Q: What does DFT-r2SCAN give for AlGa5N6 [R3]?
A: The hole mass (harmonic mean over directions) is 0.498 m_e, the shear modulus (Hill average) is 115.6 GPa, the Young's modulus (Hill average) is 290.7 GPa, the elastic constant C11 is 369.1 GPa and the elastic constant C12 is 134.6 GPa.

Task: estimate the DFT-PBEsol result for Ag2GaBS4 [I-4].
Answer: hole mass (harmonic mean over directions) 0.762 m_e, shear modulus (Hill average) 22.16 GPa, Young's modulus (Hill average) 61.21 GPa, elastic constant C11 115.2 GPa and elastic constant C12 75.68 GPa

Q: What does DFT-r2SCAN give for magnesium cyanamide (MgCN2) [R-3m] (pressure: 12 GPa)?
A: The hole mass (harmonic mean over directions) is 1.070 m_e.

Q: What does DFT-PBEsol give for Ba3SeTe2 [Immm]?
A: The hole mass (harmonic mean over directions) is 0.400 m_e, the shear modulus (Hill average) is 19.23 GPa, the Young's modulus (Hill average) is 48.60 GPa, the Poisson's ratio (Hill average) is 0.264 and the longitudinal speed of sound in a polycrystal is 3.386 km/s.

Task: estimate the DFT-r2SCAN result for ordered Ga0.4Sc0.6N [C2/m].
Answer: hole mass (harmonic mean over directions) 0.466 m_e

Q: What does DFT-PBEsol give for ordered ZnSnS1.5Se0.5 [Cm]?
A: The hole mass (harmonic mean over directions) is 0.844 m_e, the shear modulus (Hill average) is 9.49 GPa, the Young's modulus (Hill average) is 25.03 GPa, the Poisson's ratio (Hill average) is 0.319 and the longitudinal speed of sound in a polycrystal is 2.795 km/s.

Task: estimate the rVV10 result for Sn2PtSeS5 [Cm].
Answer: hole mass (harmonic mean over directions) 0.382 m_e, shear modulus (Hill average) 20.64 GPa, Young's modulus (Hill average) 52.30 GPa, highest zone-centre vibration of the computed cell 304.5 cm⁻¹, energy of mixing from Sn2PtSe6 and Sn2PtS6 in the P-31m structure 2.518 meV/atom and Poisson's ratio (Hill average) 0.267

Q: What does DFT-r2SCAN give for InAlTe3 [Cc] (remark: doubtful)?
A: The hole mass (harmonic mean over directions) is 0.453 m_e.